Computed values

monoclinic NbAlAs2Cl2 [P2/m] / DFT (LDA) (remark: doubtful: it includes the strain energy of another functional's geometry) / energy of formation -0.6 eV/atom
rhombohedral In2PSb [R3m] / DFT (r2SCAN) / energy of formation -0.2 eV/atom
CsYTi2O6 [P4/mmm] / PW91 (remark: doubtful: it includes the strain energy of another functional's geometry) / energy of formation -2.9 eV/atom
hexagonal Cu5Ca [P6/mmm] / PET-OMAD-S (machine-learned potential) / energy of formation -0.1 eV/atom